| Formula | Space group | System | Method | Remark | Result |
|---|---|---|---|---|---|
| AuGeAs2 | C2/m | pressure: 20 GPa | GGA-PBEsol | without LO-TO splitting | highest-frequency Γ mode without LO–TO splitting 246 cm⁻¹ |
| NbRhPtPd | I-4m2 | lattice fixed to that of NbRhPtCu | WC | - | average DOS within approximately ±0.2 eV of the Fermi level 0.657 states/eV per atom; avg. Fermi velocity v_F 3.709 10⁵ m/s |
| TiVW2 | P4/mmm | - | HSE | - | E_f 0.05 eV per atom |
| Ni4GaAlSn2 | Pmmm | - | MACE-MPA-0 (machine-learned potential) | without LO-TO splitting | highest-frequency Γ mode without LO–TO splitting 278 cm⁻¹ |
| LiIrSe2 | P-3m1 | - | r²SCAN | - | lowest ω_opt(Γ) (< 0 if imaginary) 176.6 cm⁻¹; one-third of the trace of the high-frequency dielectric tensor 12.49; static refractive index n(0) averaged over directions 3.534 |
| TiPt2Se4Te2 | P-3m1 | +2% axial strain along [11-20] at fixed cross-section | r2SCAN+D3(BJ) | - | lowest ω_opt(Γ) (< 0 if imaginary) 24.45 cm⁻¹ |
| AgInCl4 | I-4 | pressure: 1.5 GPa | HSE | - | volume 28.4 Å3/atom |
| RbBrF2 | P63/mmc | - | BEEF-vdW | - | volume 29.4 Å3/atom |